First-principles data

| Compound | Functional | Remark | k_AF (T = 300 K) [W m⁻¹ K⁻¹] | Thermal diffusivity at 300 K [mm²/s] |
|---|---|---|---|---|
| amorphous germanium-arsenic-selenium (14 at.% Ge, 16 at.% As and 70 at.% Se) | r2SCAN+rVV10 | a learned potential made the glass; this method failed its lab check; its conductivities tend to be low | 0.143 | 0.109 |